DFT results

gaseous AlC4H13N2, the monomer of Al2(C2H7N2)2(Me)4 (C2H7N2 has SMILES CN(C)[NH-]), from the crystal with space group P-1, 1 formula unit per primitive cell, hypothetical packing copied from the Ga analogue; rev-vdW-DF2; lowest harmonic wavenumber: 37 cm-1